tetragonal Mg<sub>2</sub>O(CN<sub>2</sub>) (P4/mmm, #123); r²SCAN+rVV10; ρ 2.28 g/cm³; energy above the lowest-energy combination of other phases 217 meV/atom; atomisation energy per atom 5.28 eV/atom
monoclinic GeSe6Y2Zr (C2/m); r²SCAN+rVV10; ρ 5.01 g/cm³; energy above the lowest-energy combination of other phases 74 meV/atom; atomisation energy per atom 5.04 eV/atom
rhombohedral MnPdF<sub>4</sub> (R-3, #148); r²SCAN+U+rVV10; ρ 5.41 g/cm³; energy above the lowest-energy combination of other phases 24 meV/atom
rhombohedral Zr<sub>3</sub>C (R3m, #160); r²SCAN; ρ 6.22 g/cm³; energy above the lowest-energy combination of other phases 21 meV/atom; atomisation energy per atom 6.71 eV/atom; total density of states (TDOS) at E<sub>F</sub> 0.42 per eV per atom
triclinic La<sub>3</sub>AuO<sub>6</sub> (P-1, #2), no spin; r²SCAN; ρ 6.98 g/cm³; atomisation energy per atom 6.06 eV/atom
hexagonal Nb<sub>3</sub>SbS<sub>6</sub> (P6<sub>3</sub>/mcm, #193); r²SCAN+rVV10; ρ 4.96 g/cm³; energy above the lowest-energy combination of other phases 71 meV/atom; atomisation energy per atom 5.21 eV/atom; total density of states (TDOS) at E<sub>F</sub> 0.03 per eV per atom
monoclinic ordered Sn<sub>0.25</sub>Si<sub>0.75</sub> (Cm, #8); r²SCAN; ρ 3.79 g/cm³; energy above the lowest-energy combination of other phases 63 meV/atom; atomisation energy per atom 4.25 eV/atom; total density of states (TDOS) at E<sub>F</sub> 0.11 per eV per atom
cubic iridium sesquioxide (Pn-3m, #224); r²SCAN; ρ 13.23 g/cm³; energy above the lowest-energy combination of other phases 330 meV/atom; atomisation energy per atom 5.08 eV/atom